First-principles data

SiH2(NHtBu)2 adsorbed on bare hexagonal La2O3(0001), coverage 0.83 per nm², intact / r2SCAN+rVV10 / shortest bond from adsorbate N to surface La 2.73 Å / shortest bond from adsorbate H to surface La 2.58 Å / shortest bond from adsorbate Si to surface O 1.68 Å / largest change in Si-H bond length on adsorption 0.224 Å / largest change in Si-N bond length on adsorption 0.084 Å / largest change in C-N bond length on adsorption 0.016 Å